First-principles data

[PBEsol] BaCaHgF6 (Imm2) (remark: doubtful): hole effective mass (harmonic mean over directions) = 6.814 m_0
[LDA] ScInY2N4 (Cm): hole effective mass (harmonic mean over directions) = 0.577 m_0
[PBEsol] CsCaTlF4 (I4mm): hole effective mass (harmonic mean over directions) = 1.698 m_0
[r2SCAN+D3(BJ)] NbOIBr (P1) (remark: doubtful): hole effective mass (harmonic mean over directions) = 3.607 m_0
[PBEsol] ordered Cs0.5Rb1.5Se (P-4m2): hole effective mass (harmonic mean over directions) = 1.988 m_0, G_Hill = 6.35 GPa, Young's modulus (Voigt–Reuss–Hill average) = 16.68 GPa, elastic tensor component C11 = 23.17 GPa, elastic tensor component C12 = 12.12 GPa
[HLE16] Ag3AuSe2 (R32): hole effective mass (harmonic mean over directions) = 1.242 m_0
[PBEsol+D4] Cs3SeO4F (P-43m) (remark: doubtful): hole effective mass (harmonic mean over directions) = 2.330 m_0
[LDA] KCdSbBr6 (P312) (remark: doubtful): hole effective mass (harmonic mean over directions) = 1.957 m_0
[PBEsol] LiAgMoO4 (I-4) (remark: doubtful): hole effective mass (harmonic mean over directions) = 8.996 m_0
[BLYP] CaSc2ZrO6 (R-3) (remark: doubtful): hole effective mass (harmonic mean over directions) = 1.242 m_0
[LDA] BiSc3S2Te4 (R3m): hole effective mass (harmonic mean over directions) = 0.256 m_0
[r2SCAN] ordered Ga0.75Al0.25As0.75Sb0.25 (Amm2): hole effective mass (harmonic mean over directions) = 0.130 m_0
[PBEsol] CsPbSb (R3m): hole effective mass (harmonic mean over directions) = 0.242 m_0, G_Hill = 10.00 GPa, Young's modulus (Voigt–Reuss–Hill average) = 25.77 GPa, elastic tensor component C11 = 34.00 GPa, elastic tensor component C12 = 16.60 GPa
[BLYP] ordered BaSe0.25Te0.75 (Pmmm): hole effective mass (harmonic mean over directions) = 0.456 m_0
[r2SCAN+SOC] CsB3S5 (P1): hole effective mass (harmonic mean over directions) = 2.117 m_0
[r2SCAN] Al6PAs5 (C222): hole effective mass (harmonic mean over directions) = 0.282 m_0
[AM05] Sn3SiO8 (Immm): hole effective mass (harmonic mean over directions) = 1.371 m_0
[LDA] CaAl4As4Se (R3m): hole effective mass (harmonic mean over directions) = 0.300 m_0
[PBEsol] CaInSiH (P3m1) (remark: doubtful: the gap is so narrow that the bands may be inverted): hole effective mass (harmonic mean over directions) = 0.354 m_0
[revTPSS] Li2ThGeSeS3 (Pm): hole effective mass (harmonic mean over directions) = 0.450 m_0
[PBEsol] BaMgB2O5 (C2) (remark: doubtful): hole effective mass (harmonic mean over directions) = 2.853 m_0
[r2SCAN] HgAl2SeTe3 (P1): hole effective mass (harmonic mean over directions) = 0.347 m_0
[PBEsol] K2Cd2STe2 (C2/m): hole effective mass (harmonic mean over directions) = 0.451 m_0, G_Hill = 7.51 GPa, Young's modulus (Voigt–Reuss–Hill average) = 19.92 GPa, polycrystalline Poisson's ratio ν (Hill average) = 0.326, aggregate compressional wave velocity V_P = 2.595 km s⁻¹, polycrystalline transverse sound velocity = 1.320 km s⁻¹
[HSE06] MgMnSe2 (Cm) (remark: not the ground state): hole effective mass (harmonic mean over directions) = 0.458 m_0, largest local magnetic moment (spin contribution) = 4.590 Bohr magnetons